PET-MAD-S 1.6 (machine-learned potential) gives TaLaBa2O6 (C2/m) (ε_biax = +2% in the (001) plane, all other strains zero) a strain-induced change in total energy of 10.35 meV atom⁻¹ and an average in-plane normal stress (+ tensile, − compressive) of 4.928 GPa.